First-principles data

FeCo2Ga (Fm-3m), W substituting for Ga, 1 in 8
functional: DFT-PBEsol
energy of substitution: 1.52 eV